DFT results

Within LAK on r²SCAN geometries, an In atom (bonded to 6 O; 3.25 Å from the defect) at interstitial H (charge -1; as H on metal; nearest metals Zn at 1.6 Å, Zn at 1.8 Å, Ga at 2.6 Å, Zn at 2.7 Å and In at 3.2 Å) in non-crystalline InGaZnO4 (remark: such values missed their lab check, which had only other elements; a learned potential made the glass; usually not the lowest form at this charge) is found to have a ¹¹⁵In quadrupolar coupling constant C_Q of -196 MHz.
An In atom (bonded to 5 O at 2.08 to 2.28 Å) in amorphous oxide with a metal composition of In:Ga:Zn = 4:1:1 (defect-free, quenched sample 1) was studied in r²SCAN with semicore states (remark: such values missed their lab check, which had only other elements; a learned potential made the glass), where its ¹¹⁵In quadrupolar coupling constant C_Q equals -170 MHz.
An In atom (bonded to 4 O and 1 H; to 5 O without the defect; 1.99 Å from the defect) at an O vacancy holding one H (charge +1; as H on metal; the missing O was bonded to 2 In, 1 Ga and 1 Zn; nearest metals In at 2.1 Å, In at 2.2 Å, Ga at 2.2 Å, Zn at 2.6 Å and Zn at 3.6 Å) in amorphous In-Ga-Zn oxide (In:Ga:Zn = 1:3:2) was studied in HSE06 on r²SCAN geometries (remark: such values missed their lab check, which had only other elements; a learned potential made the glass), where its ¹¹⁵In quadrupolar coupling constant C_Q equals -137 MHz.
An In atom (bonded to 6 O at 2.10 to 2.47 Å) in amorphous In-Ga oxide (In:Ga = 1:1) (defect-free, quenched sample 1) was studied in HSE06 on r²SCAN geometries (remark: such values missed their lab check, which had only other elements; a learned potential made the glass; the sign means little, as η is near 1), where its ¹¹⁵In quadrupolar coupling constant C_Q equals 157 MHz.